CCSD(T) with measured sublimation enthalpies gives the reaction Rh(hfac)(CO)2(g) + NH3(g) → Rh(s) + 2 CF3CHO(g) + HCN(g) + 2 CO(g) + 1/2 H2(g) (hfac: hexafluoroacetylacetonate) a reaction enthalpy at 298 K of 2.85 eV. LAK on r2SCAN geometries predicts that an In atom (bonded to 7 O; to 6 O without the defect; 2.75 Å from the defect) at interstitial H (charge -1; as a hydroxyl; nearest metals Ga at 2.6 Å, Ga at 2.6 Å, In at 2.6 Å, Ga at 2.6 Å and In at 2.7 Å) in amorphous In-Ga-Zn oxide (In:Ga:Zn = 3:2:1) (remark: such values missed their lab check, which had only other elements; a learned potential made the glass; it may ionize in a larger cell; metals trap two of the electrons, and in HSE06 such forms are almost never as stable as charge +1) has a quadrupole coupling C_Q of ¹¹⁵In of -150 MHz. harmonic transition-state theory on r2SCAN+rVV10//rev-vdW-DF2 predicts that the reaction HCOOH* → CHOH* + O* on Ru(0001) precovered with 0.6 cymene per nm² (1.59 nm² cell, cymene: p-cymene) (remark: the same calculation in rev-vdW-DF2 missed its lab check on clean surfaces' barriers; an adsorbed state may be short-lived) has a log10 of the backward rate constant in s⁻¹ (300 °C, per site at unit coverages) of 2.6. PBEsol predicts that a supported Ag_6 cluster on Mo(110) with a half-monolayer (2×1) adlayer of O in 3-fold hollows (most favorable adsorption geometry found, cluster unreacted with the surface) (remark: the same calculation in r2SCAN+rVV10 missed its lab check; a larger cell may hold a lower, longer shape) has a binding energy per atom against isolated adatoms (positive if bound) of 0.08 eV, an energy to detach one atom as an isolated adatom of 0.23 eV, an energy per atom relative to the bulk metal of 0.68 eV, a binding energy per atom against free atoms (positive if bound) of 2.41 eV and an energy to split into adsorbed clusters of 3 and 3 atoms of -0.75 eV. r2SCAN predicts that the H_i-Te_P complex in zinc-blende gallium(III) phosphide in F-43m (charge 0, C3v symmetry, atom: the defect's H, with 1 Ga as neighbours) (remark: the cell may be too small) has a single-atom (Einstein) wavenumber (stiffest axis, with all other atoms held) of 1671 cm-1, a single-atom (Einstein) wavenumber (middle axis, with all other atoms held) of 805 cm-1 and a single-atom (Einstein) wavenumber (softest axis, with all other atoms held) of 804 cm-1. r2SCAN predicts that an O atom (bonded to 3 In; 3.51 Å from the defect) at interstitial H (charge +1; as a hydroxyl; nearest metals Zn at 2.5 Å, In at 2.8 Å, In at 2.9 Å, In at 2.9 Å and In at 3.0 Å) in amorphous In-Ga-Zn oxide (In:Ga:Zn = 10:1:1) (remark: not checked against measurements; a learned potential made the glass; without the cell's charged background, about 0.2 eV higher per unit of positive charge; with the core hole its sign may differ) has an initial-state O 1s binding-energy shift (relative to its element's mean in the defect-free film) of -0.20 eV and an initial-state O 1s binding-energy shift (relative to the same atom without the defect) of 0.03 eV. optB88-vdW//rev-vdW-DF2 gives the dissociation step *Ru(CH3)Cl(CO)3 → *RuCl(CO)3 + *CH3 on the (110) facet of RuAl terminated by both Al and Ru (remark: the same calculation in rev-vdW-DF2 missed its lab check) an activation barrier from the adsorbed reactant of 1.14 eV. HSE06+rVV10 on r2SCAN+rVV10 geometries predicts that one Pb atom on free-standing monolayer 1H-WS2 with O in place of one S of the upper face (where it lands from above, in a periodic sheet of 81 atoms) has a highest filled level relative to the vacuum (on the atom's side) of -4.28 eV and a lowest empty level relative to the vacuum (on the atom's side) of -3.77 eV. a mean-field microkinetic model on rev-vdW-DF2 (worse than guessing on published processes) predicts that thermal ALD of NbSi2 on Si-terminated NbSi2(10-12) using Nb(N(CH3)2)5 followed by SiH3Cl (doses: 10 Pa for 2 s then 100 Pa for 10 s, with 5 s purges) (remark: this model missed its lab check; growth from the precursor alone may be false; the model has no sink for the precursor's carbon, so any that stays limits growth; saturation is unsure, as dense layers rebuild the surface; no growth of NbSi2, with solid SiC favoured; that may be false, as this functional puts deposition too far uphill) has a net Nb growth per cycle (300 °C) of 0.00 atoms/nm² and a net Si growth per cycle (300 °C) of 0.0055 atoms/nm². r2SCAN predicts that a Zn atom (bonded to 4 O; 3.85 Å from the defect) at an O vacancy with one H 3.9 Å away (charge -1; as H on metal; the missing O was bonded to 4 Zn; the metals nearest to the vacant site are Zn at 1.6 Å, Zn at 1.8 Å, Zn at 1.9 Å, Zn at 2.1 Å and Zn at 2.9 Å) in Ga-Zn-O in the amorphous phase (Ga:Zn at. ratio 1:2) (remark: such values missed their lab check; a learned potential made the glass; it may ionize in a larger cell; metals trap two of the electrons, and in HSE06 such forms are almost never as stable as charge +1) has a quadrupole coupling C_Q of ⁶⁷Zn of 30.9 MHz and a field-gradient asymmetry η of 0.70. r2SCAN ΔSCF on r2SCAN+rVV10 geometries gives a C atom (bonded to 3 H and O) of intact adsorbed MeOH on bare Pt(111) surface (surface coverage 0.94 nm⁻²) (remark: not checked against measurements) a core-level C 1s binding-energy shift (relative to C bonded to 3 H and O in gaseous MeOH, after adding the adsorbate-free surface's work function) of -0.99 eV, an initial-state part of the C 1s shift (relative to C bonded to 3 H and O in gaseous MeOH, after adding the adsorbate-free surface's work function) of 1.54 eV and a final-state (screening) part of the C 1s shift (relative to C bonded to 3 H and O in gaseous MeOH, after adding the adsorbate-free surface's work function) of -2.53 eV. r2SCAN+rVV10 gives an In atom (in CH4InO; bonded to O and C, and to 2 O of the surface) of the adsorbed product of the step O-InMe2* + H2O → O-InMe(OH)* + CH4 (earlier: InMe3 binds at O-H and loses Me as CH4) on hydroxylated rutile SnO2(110), 4.7 OH_t and 4.7 OH_b per nm² (surface coverage 0.78 nm⁻²) (remark: the product may have lower forms) a bond length In-O of 2.07 Å, a bond length In-C of 2.13 Å, a shortest bond length In-O (to the surface) of 2.10 Å, a longest bond length In-O (to the surface) of 2.14 Å and a height above the adsorbate-free surface's top heavy atom of 1.1 Å.